First-principles data

Task: estimate the DFT-r2SCAN result for Hf4RhIr3 in I4/mmm, no. 139.
Answer: plasma energy 4.88 eV, RMS Fermi velocity 5.09 ×10⁵ m/s, ρ0 × λ 11.1 ×10⁻¹⁶ Ω m², smallest principal plasma frequency 3.91 eV, ħω_p (max) 5.29 eV and ρλ product along the best axis 9.77 ×10⁻¹⁶ Ω m²